Simulation summary

According to transition-state theory on optB88-vdW//r²SCAN+rVV10, the reaction Si(OH)(OtBu)3 → C12H27O4Si* + H* (by O-H scission; Si(OH)(OtBu)3 = tris(tert-butoxy)(hydroxy)silane) at a full inhibitor layer of butanethiol (bound by BuSH → C4H9S* + ½ H2; 5.7 per nm²), less one molecule per cell, on bare Ru(0001) (1.57 nm² cell, gas at 10 Pa) (remark: not checked against measurements; a structure isn't fully relaxed; a surface atom is drawn up, over an unknown barrier; from a constrained structure, not a true saddle; the final products' energy is unknown; the inhibitors move aside, over an unknown barrier; with estimated vibrations) has a log10 of the net rate per site in s⁻¹ at 150 °C, ignoring competing reactions of -60.5, a log10 of the net rate per site in s⁻¹ at 250 °C, ignoring competing reactions of -49.4 and a log10 of the net rate per site in s⁻¹ at 350 °C, ignoring competing reactions of -41.8. At the transition-state theory on HSE06-D3(BJ)//r²SCAN+rVV10 level, the reaction [C2H5O]* + Hf(NMe2)4 → NMe2* + [C2H5O]Hf(NMe2)3 (Hf(NMe2)4 = tetrakis(dimethylamido)hafnium) at a full inhibitor layer of ethanol (bound by EtOH + OH* → C2H5O* + H2O; 5.7 per nm²) on wz-CoO(0001) with 5.7 bridging OH nm⁻², as a model of the native oxide on cobalt (1.40 nm² periodic slab, gas held at 10 Pa) (remark: not checked against measurements; an unconfirmed saddle; other bonds change too; with estimated vibrations) shows a log10 of the reverse rate constant in s⁻¹ at 250 °C of -2.8. At the r²SCAN+rVV10 level, the reaction Ru(tmm)(CO)3 → Ru(tmm)(CO)2* + CO (Ru(tmm)(CO)3 = tricarbonyl(trimethylenemethane)ruthenium) at a full inhibitor layer of aniline (bound by aniline + OH* → C6H6N* + H2O; 2.7 per nm²), less one molecule per cell, on amorphous MoO3 with 4.1 × 10¹⁴ OH/cm² (model of Mo native oxide) (in-plane cell area 1.46 nm²) (remark: not checked against measurements; from a constrained structure, not a true saddle; one patch of a glass that a learned potential made) shows a TS energy relative to separated reactants of 1.06 eV, a ΔE‡ (from the adsorbed state) of 2.05 eV and a change in transition-state energy due to the inhibitor (inhibited − uninhibited, most favorable site on each) of 0.27 eV. At the transition-state theory on r²SCAN+rVV10 level, the reaction O-H* + Si2H6 → O-SiH3* + SiH4 on amorphous HfO2 film surface with an areal OH density of 6.7/nm² (1.19 nm² periodic slab, gas held at 10 Pa) (remark: this method missed its lab check on sticking probabilities; one patch of a glass that a learned potential made; with estimated vibrations) shows a log10 of the prefactor of the reaction from the adsorbed state in s⁻¹ at 250 °C of 10.6 and a log10 k_fwd (k_fwd in s⁻¹, adsorbed reactant) at 250 °C of 2.1.